| Compound | Space group | Case | Functional | Cell volume per atom [Å^3/atom] |
|---|---|---|---|---|
| CuAlSiO4 | I2_12_12_1 | external pressure of 3 GPa | GGA-PBEsol | 10.7 |
| Ge2HfN4 | R3m | - | PET-OMat-S (machine-learned potential) | 11.5 |
| ZrMo3N4 | Cmmm | - | GGA-PBE | 10.6 |
| Ag2CdGeSe4 | P1 | - | GGA-PBEsol | 25.7 |